Computed values

Formula, Space group, Method, Remark, Ga₄TeSeS₂–Al₄TeSeS₂ mixing energy (Cm endmembers as reference) [meV atom⁻¹]
AlGa₃TeSeS₂, Cm, HSE06+D3(BJ), doubtful: it includes the strain energy of another functional's geometry, -23.47